BaP2O6 (space group P21/c), at 600 K; r2SCAN meta-GGA; lattice thermal conductivity: 0.97 W/m-K; κ_L (isotopically pure): 0.98 W/m-K; κ_L at 100 nm grain size: 0.94 W/m-K; phonon thermal diffusivity D_ph: 0.39 mm²/s; heat-capacity-weighted relative anharmonic linewidth (% of phonon frequency): 4.3
MnAu (space group P4/mmm); r2SCAN meta-GGA; principal EFG component V_zz at the Au site: -5.70 ×10²¹ V/m²; electric field gradient asymmetry η at the gold nucleus: 0.00
black P (space group Cmce), phosphorus self-interstitial; r²SCAN+rVV10 with HSE06 band edges (remark: further charges may be stable); transition level ε(0/-) measured from the VBM: 0.02 eV; transition level ε(0/-) measured down from the CBM: 0.38 eV
Pd4Au3 (space group Immm); r2SCAN meta-GGA; width of the hyperbolic frequency range: 0.00 eV
Zr2FePd9 (space group P4/mmm); r²SCAN+SOC; magnetic anisotropy constant K: 0.035 MJ/m³; magneto-crystalline anisotropy energy E_MCA: 0.041 meV per magnetic atom
Ca3MnO4 (space group Cmmm); r²SCAN+SOC; m_orb(Mn) for M ∥ b: 0.002 Bohr magnetons; m_L(Mn) with spins along the a direction: 0.003 Bohr magnetons
Bi2Te3 (space group C2/m), holes; r²SCAN+SOC (remark: The undoped crystal's own electrons and holes change the coefficient by 10 μV/K or more up to 10¹⁹ per cm³ at 300 K, up to 10²⁰ at 600 K and up to 10²⁰ at 900 K, and the second set's often at heavier doping and lower temperature too. Those values, of which some even have their sign reversed, hang on the gap, and on giving electrons and holes the same relaxation time. r2SCAN usually makes a gap too narrow. HSE06 gives these bands a gap of 0.13 eV); S (600 K, doping 1e+19 cm⁻³): 3 μV K⁻¹
Fe2AlB2 (space group P4/mbm); r2SCAN meta-GGA; C*_ab: 5
RbTeF6 (space group R-3m); r2SCAN meta-GGA; energy offset ΔE to the next same-spin valence band: 0.00 eV
amorphous Tm2O3–3C-SiC interface; r²SCAN with hybrid band edges (remark: a learned potential made the glass; this method failed its lab check; 4f levels left out); valence-band offset (3C-SiC minus Tm2O3): 0.523 eV
amorphous Nb2Si2O9–InGaSb2 interface; r2SCAN meta-GGA (remark: a learned potential made the glass; this method failed its lab check); dielectric film density: 3.014 g/cm³; insulator's high-frequency relative permittivity ε_∞: 2.962
NiIr3 (space group Pmmm); r2SCAN meta-GGA; average nickel spin moment with its induced spin polarisation included: 0.63 Bohr magnetons